First-principles data

WMoSSe3 (space group P3m1) was studied in PBE+D3(BJ), where its mean electron mass equals 0.50 electron masses. Within PBE+D3(BJ), cadmium chloride (CdCl2) (space group R-3m) (under biaxial strain of +3% in the (0001) plane) is found to have a mean electron mass of 0.37 electron masses. HfSn2S5Se (space group P3m1) was studied in DFT-LDA, where its mean electron mass equals 0.46 electron masses. TiSnPb2O6 (space group R3m) (-0.8% [0001] uniaxial strain) was studied in DFT-LDA, where its mean electron mass equals 0.86 electron masses. zirconium oxysulfide (ZrOS) (space group P3m1) was studied in DFT-LDA, where its mean electron mass equals 0.88 electron masses. A sheet of Sc2SeTe2 (-1.2% uniaxial strain in its plane, at right angles to a shortest lattice vector) was studied in DFT (PBEsol) (remark: doubtful), where its mean electron mass equals 0.48 electron masses. Within DFT (PBEsol), Ga7AlP8 (space group P-4m2) (-2.4% biaxial strain in the (001) plane) is found to have a mean electron mass of 0.32 electron masses. GaInS2 (space group P-6m2) (under biaxial strain of +1% in the (0001) plane) was studied in PBE+rVV10L, where its mean electron mass equals 0.15 electron masses.